Compound  Space group  System  Method  Remark  Result
3R-MoS2  R3m, No. 160  interstitial chromium atom (Cr_i), in the growth that favours it most, with chemical potentials relative to the elements of -0.43 eV for Cr  r2SCAN+rVV10 with HSE06 band edges  a lower state may be missing; the defect may not keep this charge in a larger cell; an unsure finite-size correction; not checked against measurements  E_form at the VBM (q = +3) 0.80 eV
2H-MoTe2  P63/mmc  Nb on Mo's site, in the growth that favours it most, with chemical potentials relative to the elements of -0.93 eV for Nb and -0.2 eV for Mo  r2SCAN+rVV10 with HSE06 band edges  not checked against measurements  E_form at the VBM (q = -1) 0.46 eV; defect formation energy at mid-gap -0.14 eV
Al7GaN8  Cm, No. 8  phosphorus on the nitrogen site (P_N), an ordered alloy, on the 2a site with 3 Al + 1 Ga neighbours at a mean 1.91 Å, in the growth that favours it most, with chemical potentials relative to the elements of -0.78 eV for P and -1.03 eV for N  r2SCAN with HSE06 band edges + a polaron self-interaction correction  not checked against measurements  E_form at the VBM (q = +1) 2.90 eV
sapphire (Al2O3)  -  lithium on the aluminum site (Li_Al), in the growth that favours it most, with chemical potentials relative to the elements of -3.39 eV for Li and -6.62 eV for Al  r2SCAN with HSE06 band edges + a polaron self-interaction correction  not checked against measurements  E_form at the VBM (q = -1) 5.35 eV
hexagonal La2O3  -  strontium on the lanthanum site (Sr_La), in the growth that favours it most, with chemical potentials relative to the elements of -4.82 eV for Sr and -7.53 eV for La  r2SCAN with HSE06 band edges  not checked against measurements  E_form at the VBM (q = +1) 0.36 eV; E_form at the VBM (q = -1) 2.06 eV; defect formation energy at mid-gap -0.58 eV
wurtzite CdS  -  copper on the cadmium site (Cu_Cd), in the growth that favours it most, with chemical potentials relative to the elements of -0.49 eV for Cu and -1.5 eV for Cd  r2SCAN+rVV10 with HSE06 band edges  not checked against measurements  E_form at the VBM (q = +2) 1.10 eV; E_form at the VBM (q = -1) 1.93 eV
GaSb  -  chlorine on the antimony site (Cl_Sb), in the growth that favours it most, with chemical potentials relative to the elements of -1.89 eV for Cl and -0.42 eV for Sb  r2SCAN+rVV10 with HSE06 band edges  an unsure finite-size correction; not checked against measurements  E_form at the VBM (q = -2) 3.77 eV; E_form at the VBM (q = -3) 5.12 eV; E_form at the VBM (q = -4) 6.40 eV
AlN  -  interstitial platinum atom (Pt_i), in the growth that favours it most, with chemical potentials relative to the elements of -0.25 eV for Pt  r2SCAN with HSE06 band edges  a lower state may be missing; not converged with the cell's size; not checked against measurements  E_form at the VBM (q = -2) 18.44 eV
diamond-cubic germanium  -  substitutional Er atom, Δμ_Er = 0 eV, Δμ_Ge = 0 eV, relative to the elemental phases  r2SCAN with HSE06 band edges  an unsure finite-size correction; not converged with the cell's size; the guest's 4f shell is frozen; not checked against measurements  E_form at the VBM (q = +1) 1.56 eV
GaN  -  tin on the gallium site (Sn_Ga), in the growth that favours it most, with chemical potentials relative to the elements of 0 eV for Sn and -0.27 eV for Ga  r2SCAN with HSE06 band edges  not checked against measurements  E_form at the VBM (q = +1) -0.35 eV; defect formation energy at mid-gap 1.26 eV
cubic Y2O3  Ia-3, No. 206  interstitial gold atom (Au_i), in the growth that favours it most, with chemical potentials relative to the elements of 0 eV for Au  r2SCAN with HSE06 band edges  a lower state may be missing; the guest may have taken a host atom's site; not checked against measurements  E_form at the VBM (q = -1) 8.56 eV
rutile SnO2  P42/mnm  Mg on Sn's site, in the growth that favours it most, with chemical potentials relative to the elements of -4.89 eV for Mg and -3.41 eV for Sn  r2SCAN with HSE06 band edges  not checked against measurements  E_form at the VBM (q = -1) 4.89 eV; E_form at the VBM (q = -2) 6.46 eV; defect formation energy at mid-gap 3.47 eV